| crystal | system | theory | remark | energy of the heaped or upright form less the flat-lying form [eV] |
|---|---|---|---|---|
| a 4-atom Sn cluster on bare TiN(111), ending in Ti | unreacted with the surface | RPBE | the same calculation in r2SCAN+rVV10 missed its lab check; the slab's magnetism may be an artefact | 0.72 |